| formula | system | method | remark | result |
|---|---|---|---|---|
| AlN(0001) surface with three F atoms per four surface Al atoms | surface Al atom (bonded to F and 3 N; 1.7 Å below the adsorbate-free surface's top heavy atom) beside intact adsorbed NH3, θ = 1.00 nm⁻² | r2SCAN ΔSCF on r2SCAN+rVV10 geometries | its lab check passed, but had no case like this; the slab has an unscreened polarization field; the slab's own field lowers the top's lines by roughly 0.55 eV against the substrate's; a bond of the surface opens | binding energy offset of the aluminum 2p3/2 photoemission peak from the substrate's own peak -0.21 eV; Al 2p3/2 core-level shift excluding final-state screening, relative to the same line of the substrate -0.62 eV |
| amorphous Al2O3 with 7.2 F per nm² | surface Al atom (bonded to F and 4 O, and to O of the adsorbate; 1.8 Å below the adsorbate-free surface's top heavy atom) beside intact adsorbed W(CO)6, coverage 0.90 per nm² | PBEsol ΔSCF on r2SCAN+rVV10 geometries | its lab check passed, but had no case like this; one small patch, and a learned potential made the glass; the surface is metastable, as it has a lower form | binding energy offset of the aluminum 2p3/2 photoemission peak from the substrate's own peak 0.68 eV |